First-principles data

r2SCAN gives tetragonal HgZr5 in P4/mmm (at the lattice parameters of Zr5Zn) an avg. NN distance rNN of 3.080 Å and a mean Hg-site bond distance (CN = 12) of 3.106 Å.